Calculated properties

## Sr2Sn (space group Pnma)
r2SCAN results
formation energy from the elements: -0.75 eV/atom

## OsSeS (space group No. 29)
r2SCAN results
mean atomic volume: 16.4 Å3/atom

## potassium tetrafluoroaluminate (space group No. 123)
DD-r2SCANH results
energy by which the lowest direct gap exceeds the band gap with the DD-r2SCANH functional: 0.44 eV

## CsAgHg2I6 (space group No. 4)
r2SCAN+rVV10 results
mass per unit volume: 5.77 g cm⁻³
energy above the convex hull of competing phases: 27 meV/atom
cohesive energy E_c: 2.01 eV/atom

## Cs4CoSe2I2 (space group No. 71)
r2SCAN+rVV10 results
mass per unit volume: 4.43 g cm⁻³
energy above the convex hull of competing phases: 50 meV/atom
cohesive energy E_c: 3.14 eV/atom

## CaFe2PdO6 (space group No. 15)
r2SCAN results
mass per unit volume: 4.83 g cm⁻³
energy above the convex hull of competing phases: 45 meV/atom
cohesive energy E_c: 4.92 eV/atom

## FeCoPt2 (space group I4/mmm)
r2SCAN+rVV10 results
mean atomic volume: 13.5 Å3/atom

## ordered CsI0.75Br0.25 (space group No. 25)
HSE06 results
formation energy from the elements: -1.71 eV/atom